| crystal | system | functional | new Si-Si bond length in the product [angstrom] | interatomic distance of the newly created H-Si bond in the reaction product [angstrom] |
|---|---|---|---|---|
| H-terminated Si(110) except at the reaction site | reaction Si3H8(g) → SiH(SiH3)2* + H* (dissociative adsorption) at two top atoms that surface each other across a trough (bare Si and bare Si), 1.25 nm² supercell | r2SCAN+rVV10 | 2.36 | 1.49 |